Calculations on the (001) surface of SiGe (Pmma) (5.6 Å film, hydrogen-capped) with PBE yield a VBM depth below vacuum of 5.3 eV.

Calculations on AgCu(11-20) (P3m1) (8.2 Å thick film) with r2SCAN yield a calculated E_gap of 0.0 eV.

Calculations on InScSe3(11-20) (P6_3/mmc) (4.3 Å thick film) with PBE (remark: doubtful: it includes the strain energy of another functional's geometry) yield a γ_surf of 0.2 J m⁻².

With PBEsol, we obtain for a neutral Co-on-Ni antisite in Ru2CoNiAl4 (R-3m) (32-atom cell) an average outward displacement of the defect's nearest neighbors of -0.029 angstrom and a largest displacement magnitude among host-lattice atoms of 0.029 angstrom.

Calculations on a (111)-oriented film of Li2Te (thickness ≈ 11 Å, In substituted for the outermost Li) with PW91+U yield a CBM depth below vacuum of 2.8 eV.

Calculations on ordered Sb2S1.5TeSe0.5 (Pm) with PBE+D3(BJ) yield a hole conductivity effective mass (directional harmonic mean) of 0.674 m_e and a ΔE_mix vs. P21/m Sb4S3Se3 and P21/m Sb4S3Te3 of 4.394 meV atom⁻¹.

Calculations on In2GaAs3 (P3m1) with PET-MAD-S 1.6 (machine-learned potential) yield a V/N of 27 A^3/atom.

Calculations on zincblende AlAs(110) (F-43m) (8.0 Å thick film) with PBE yield a CBM depth below vacuum of 4.2 eV. In the lab, AlAs (F-43m) shows an electron affinity of 3.5 eV (300 K).

With PBEsol, we obtain for ordered Rb0.4K0.6Cl(010) (C2/m) (10.7 Å thick film) a VBM depth below vacuum of 5.5 eV.

With PBEsol, we obtain for cubic BAs(110) (F-43m) (10.1 Å thick film) a CBM depth below vacuum of 4.8 eV.

With PBE, we obtain for TiMoSi2 (Pmn2_1) a DOS within ~0.2 eV of E_F of 0.509 states/eV per atom.

Calculations on ordered Sc0.5Ga0.5N(11-20) (R-3m) (6.2 Å thick film) with PET-OMAD-S (machine-learned potential) yield a γ_surf of 2.1 J m⁻².

With PBEsol, we obtain for K at the Rb position in Rb2ZnNiCl6 (P-3, trigonal) (site fraction 1/6) a total magnetic moment per cell of 6 μB and a highest spin magnetic moment among all atomic sites of 1.416 μB.

Calculations on AlBSb2 (R3m) with r2SCAN yield a DOS within ~0.2 eV of E_F of 0.020 states/eV per atom.

Calculations on the (010) surface of Zr6CN5 (Cmmm) (20.6 Å film) with PBE yield a DOS within ~0.2 eV of E_F of 0.278 states/eV per atom.

Calculations on SnGeSi8C10 (C222) with PET-OMat-S (machine-learned potential) yield a V/N of 11 A^3/atom.

With PBEsol, we obtain for BNbO4(110) (I4_1/amd) (8.8 Å thick film) a CBM depth below vacuum of 5.2 eV.

With rSCAN, we obtain for the (11-20) surface of WAlN2 (P3m1) (4.5 Å film) a workfunction of 3.3 eV.

With AM05, we obtain for WCrN2 (I4mm) a calculated E_gap of 0.0 eV.

Calculations on Ga3AsSb2(100) (Imm2) (8.6 Å thick film) with PBE yield a γ_surf of 0.5 J m⁻².

Calculations on ZrTaN2 (P-6m2) with revPBE yield a DOS within ~0.4 eV of E_F of 0.358 states/eV per atom.

Calculations on a neutral Sr vacancy in SrHfCu2Sb4 (P4mm) (32-atom cell) with PBE yield a DOS within ~0.4 eV of E_F of 0.435 states/eV per atom.

With PBE+D3(BJ), we obtain for I substituting for Te (next to 3 In) in InGa3Te2Se2 (P3m1) (1 in 8) a unit cell dimension a of 3.996 angstrom, a c lattice constant of 16.39 angstrom, a ⟨d⟩ from the doped site to its 3 NNs of 2.953 angstrom and a relative change in mean atomic volume of 0.286 %.

Calculations on BaMg4Y (P-6m2) with PET-MAD-S 1.6 (machine-learned potential) yield an arithmetic mean of the Voigt and Reuss shear moduli of 18.23 GPa, an E_Hill of 44.67 GPa, a single-crystal elastic constant C11 of 52.90 GPa, a single-crystal elastic constant C12 of 15.66 GPa, a single-crystal elastic constant C13 of 14.50 GPa and a single-crystal elastic constant C33 of 48.95 GPa.

With PBEsol, we obtain for TaZrN (P31m) a V/N of 14 A^3/atom.

With MEAM (force field), we obtain for Li5Mg (P-6m2) a V/N of 21 A^3/atom.

With MACE-MPA-0 (machine-learned potential), we obtain for ordered Sc4.5Al4.5SN8 (Cm) (intermediate pair) an energy change ΔE on forming the pair from isolated defects of -1.303 eV.

Calculations on a neutral missing aluminum atom (VAl) (site 2 of 6) in ordered Ta0.5Nb0.5MoAl6 (Pmmm) (32-atom cell, chemical potentials of the pure elements) with LAK (remark: doubtful: it includes the strain energy of another functional's geometry) yield an energy of formation of 0.9 eV.

Calculations on ScInAlN3 (P21/m) with PBE yield a crystal density of 5.739 g/cc, a mean nearest-neighbor separation of 2.157 angstrom, a unit cell dimension a of 5.502 angstrom, a lattice parameter b of 3.154 angstrom, a c lattice constant of 7.627 angstrom and a conventional unit cell angle β of 90.44 degrees.

With PBEsol, we obtain for a magnesium dopant on a scandium site (MgSc) in Sc2Ti2O7 (C2/m) (25% Mg doping) a total magnetic moment per cell of 1 μB and a highest spin magnetic moment among all atomic sites of 0.091 μB.

With PBE+D3, we obtain for the (10-10) surface of GaAl (R-3m) (8.4 Å film) a workfunction of 4.1 eV.

With PBE, we obtain for ordered Hf0.8Ti0.2N (R-3m) a DOS within ~0.4 eV of E_F of 0.339 states/eV per atom.